Calculated properties

crystal; space group; theory; calculated band gap [eV]
Lu2OBrCl5; Cm; HSE; 3.89